Calculated properties

- amorphous HfO2 after 7.5 per nm² O-to-2 Cl replacements on the bare surface, recoil ejection of HfCl4 from the surface, whole-group outward normal kick of HfCl4 (shared ligands counted), surface bonds 2 Hf-Cl + 1 Cl-Hf, Hf depth 1.39 Å below the highest atom, 1.19 nm² cell at 0 K: r2SCAN molecular dynamics (remark: not checked against measurements; it probably comes clear as an ion, and the cost of making it neutral is counted; a learned potential made the glass; the threshold for a recoil of one of its atoms alone could be quite different) recoil energy threshold 5.61 eV, threshold recoil energy as a multiple of the removal energy without relaxation 1.46
- clean Si(100)-p(2×2) buckled-dimer surface after addition of 8.5 Cl atoms per nm², recoil ejection of SiCl2 from the surface, COM kick to SiCl2 along the outward normal, 2 Si-Si bonds to slab, group's Si at depth 3.57 Å from topmost atom, A_cell = 1.18 nm², T = 0 K: r2SCAN molecular dynamics (remark: this method missed its lab check on differences between elements' cohesive energies; the threshold for a recoil of one of its atoms alone could be quite different) recoil energy threshold 6.06 eV, threshold recoil energy as a multiple of the removal energy without relaxation 1.62